Calculated properties

Task: estimate the rev-vdW-DF2 result for Al(CH3)3 adsorbed on Al/Ni-terminated NiAl(110) precovered with 5.3 CH3 per nm² (0.94 nm² cell).
Answer: closest Al(ads)–Ni(surf) contact 2.41 Å, nearest-neighbor distance from adsorbate Al to surface Al 2.85 Å, closest C(ads)–Al(surf) contact 2.18 Å and longest Al-C bond length in the adsorbate 2.31 Å

Q: What does rev-vdW-DF2 give for Al(CH3)/Ni(111)?
A: The closest Al(ads)–Ni(surf) contact is 2.37 Å, the intramolecular Al–C bond length of the adsorbed species is 1.95 Å and the intramolecular C–H bond length of the adsorbed species is 1.10 Å.

Q: What does r2SCAN+rVV10 give for AlMe2(OiPr) adsorbed on bare NiSi(010), in the setting Pnma, whose b is the shortest axis (molecular adsorption, coverage 0.44 nm⁻²) (remark: the thin slab distorts; the surface is metastable, as it has a lower form; at best metastable, as a reacted form is lower in r2SCAN+rVV10)?
A: The shortest bond length between an Al atom of the adsorbate and an Ni atom of the surface is 2.40 Å, the shortest bond length between an C atom of the adsorbate and an Ni atom of the surface is 2.30 Å, the shortest bond length between an O atom of the adsorbate and an Si atom of the surface is 1.75 Å, the largest Al-O bond length change upon adsorption is 0.206 Å, the largest Al-C bond length change upon adsorption is 0.084 Å and the largest C-O bond length change upon adsorption is 0.060 Å.